Calculated properties

| Crystal | Space group | System | Method | Remark | Result |
|---|---|---|---|---|---|
| gas-phase dissociative electron attachment e⁻ + GeMe2(OH)2 → GeMe2(OH) + OH⁻ | - | - | r²SCAN-D4//ωB97X-D3(BJ) | not checked against measurements | minimum energy thermochemically required for the reaction at 0 K 2.81 eV |
| substitutional F on the Te site in freestanding 2H-WTe2 monolayer | - | - | HSE06 | such sites, shapes and spins missed their lab check | total magnetic moment (spin only) in charge state -1 0.0 μ_B; d(F–W) to the nearest neighbour at q = -1 2.21 Å; q_Bader(F), charge state -1 -0.77 e; total magnetic moment (spin only) in charge state -2 1 μ_B; d(F–W) to the nearest neighbour at q = -2 2.15 Å; q_Bader(F), charge state -2 -0.76 e |
| vacant O site in amorphous In–Ga oxide (In:Ga = 3:1) | - | mean over O sites bonded to 2 In + 1 Ga | r²SCAN | a learned potential made the glass; not checked against measurements | relative energy with respect to the average oxygen site, charge +2 0.06 eV |
| NiAl (nickel monoaluminide) | Pm-3m | randomly placed interstitial C atoms, 2.8 per 100 lattice sites, begun on the site that a learned potential chose, atoms at rest, averaged over directions | LDA + Kubo-Greenwood on PBEsol geometries | not checked against measurements; the interstitials may not be on their most stable site; another site could change it twofold or more; many interstitials left their starting site | residual resistivity ρ0 37.5 micro-ohm cm; ρ_res/c (c = defect concentration) 13 μΩ cm per % of sites |
| wet-etch step in which HF and H3O⁺ in water jointly break the Sc-O bond of the Sc2O3 cluster model Sc(OH)F(H2O)-OSc(OH)2(H2O) | - | 3 further explicit waters, etchant at 1 mol/L, its parts already together, a path on which the metal first binds the new group | ωB97M-V/C-PCM//B3LYP-D4 | this method missed its lab check; includes the metal's uptake of water; the metal may hold too few waters; forms with a further bridge, which can be much lower, were left out | free energy of the pre-reaction complex with respect to the isolated reactants at 25 °C -177.8 kJ mol⁻¹; relative Gibbs energy of TS1 (Sc-F formation, 25 °C, separated reactants taken as zero) -178.1 kJ mol⁻¹; ΔG(separated reactants → intermediate) at 25 °C, with the bond still intact and a new ligand other than water on the metal -244.2 kJ mol⁻¹; ΔG_TS2 relative to the free reactants (Sc-O breaking, T = 25 °C) -186.1 kJ mol⁻¹; G(product complex) − G(separated reactants) at 25 °C -227.8 kJ mol⁻¹ |
| dehydrated amorphous SiO2 with 1.4 free OH groups per nm² and strained, exposed Si atoms | - | reaction PH2(tBu) → PH2* + tBu* (opening one of the surface's Si-O bonds; PH2(tBu) = (tert-butyl)phosphine), 1.45 nm² cell, gas at 10 Pa | transition-state theory on optB88-vdW//r²SCAN+rVV10 | r2SCAN+rVV10 missed its lab check on sticking probabilities; one patch of a glass that a learned potential made; the product can fall back, so it assumes a further step that takes 1 s; the slab has a lower form; with estimated vibrations | common logarithm of the net per-site reaction rate in s⁻¹ at 150 °C, competition from other reactions ignored -9.8; common logarithm of the net per-site reaction rate in s⁻¹ at 250 °C, competition from other reactions ignored -6.7; common logarithm of the net per-site reaction rate in s⁻¹ at 350 °C, competition from other reactions ignored -6.3; common logarithm of the net per-site reaction rate in s⁻¹ at 450 °C, competition from other reactions ignored -7.1 |
| alpha-Al2O3 | R-3c | Cr on Al's site, neutral, 3 unpaired electrons, 1e20 defects/cm³ | r²SCAN + T-matrix and Boltzmann transport | this method missed its lab check; leaves out scattering by the defect's spin or reorientation | average phonon-defect scattering rate at 2 THz due to the mass difference only 0.066 ns⁻¹; average phonon-defect scattering rate at 3 THz due to the mass difference only 0.40 ns⁻¹; average phonon-defect scattering rate at 4 THz due to the mass difference only 1.7 ns⁻¹; average phonon-defect scattering rate at 6 THz due to the mass difference only 25 ns⁻¹; average phonon-defect scattering rate at 8 THz due to the mass difference only 63 ns⁻¹; average phonon-defect scattering rate at 12 THz due to the mass difference only 31 ns⁻¹ |
| Si3Ge (P-4m2) with Al on 4.17% of the Si sites (1.5×10²¹ cm⁻³) | - | ordered alloy, periodic array of neutral dopants, site beside 2 Si and 2 Ge, at the undoped r2SCAN lattice, site symmetry mm2, no spin-orbit coupling | LAK on r²SCAN geometries | the same calculation in HSE06 missed its lab check; another form is close in energy, and other methods may prefer it | computed hole-induced band gap change in the pristine host (jellium model, equal carrier density) 0.030 eV; optical mass of the pristine host at the same hole density with compensating jellium 0.391 m_e; unscreened ħω_p (undoped host, same hole concentration in jellium) 2.31 eV |
| freestanding nanosheet of polar Pmn2_1-phase HfO2 with (011) faces and 5 cation layers | - | indexed on a 3.4 × 5.1 × 3.8 Å cell, with 4 H2O taken up on each face per 43 Å² cell, faces named by its polarization as cut | LDA on r²SCAN+rVV10 geometries | not checked against measurements; the film left that phase as it relaxed, and what it became depends on the search; some molecules are loosely bound and turn easily; sensitive to the arrangement of H | vacuum level of the positively polarized surface relative to the negatively polarized surface 0.92 eV |
| Al-terminated Al3Ta(110) slab carrying adsorbed Al(CH3CH(CH2)CH3)Cl2 | - | - | r²SCAN+rVV10//rev-vdW-DF2 | the same calculation in rev-vdW-DF2 missed its lab check on binding energies | Gibbs adsorption energy within the harmonic approximation at 200 °C and 10 Pa -0.86 eV; Gibbs adsorption energy within the harmonic approximation at 300 °C and 10 Pa -0.58 eV; Gibbs adsorption energy within the harmonic approximation at 400 °C and 10 Pa -0.29 eV |
| HBr/Si(100) at a coverage of 0.8 HBr per nm², starting from the clean p(2×2) buckled-dimer surface | - | removal of one surface atom as SiBr(g), 1.18 nm² cell | RPBE//r²SCAN+rVV10 | not checked against measurements; an upper bound | ΔE_removal at the most favorable site found, with any ligands drawn from the surface 5.27 eV |
| the gas-phase dissociation Mo(CO)2(NH3) → Mo(CO)(NH3) + CO | - | - | B2GP-PLYP-D3(BJ)//ωB97X-D3(BJ) | not checked against measurements; a ground state's spin is unsure | ΔE_diss(0 K) 2.45 eV |